DFT results

1. O vacancy near the interface of the (001) face of monoclinic ZrO<sub>2</sub> on amorphous SiO<sub>2</sub>, at a depth of 4.6 Å in amorphous SiO<sub>2</sub> from interface 2, 2-fold coordinated by Si: HISS (remark: one site in one model; not converged with the cell's size; the same calculation in HSE06 missed its lab check) ε(+2/0) − E<sub>VBM</sub> (monoclinic ZrO<sub>2</sub>) 2.89 eV